* a-InGaZnO4 (low density, 4.75 g/cc), Zn atom (bonded to 3 O and 1 H; to 4 O without the defect; 1.63 Å from the defect) at an O vacancy holding one H (charge -1; as H on metal; the missing O was bonded to 1 In, 1 Ga and 1 Zn; nearest metals Zn at 1.6 Å, Ga at 2.0 Å, In at 2.5 Å, Ga at 3.2 Å and Zn at 3.7 Å): HSE06 on r²SCAN geometries (remark: such values missed their lab check; a learned potential made the glass; metals trap two of the electrons, and in HSE06 such forms are almost never as stable as charge +1) quadrupole coupling C_Q of ⁶⁷Zn -20.8 MHz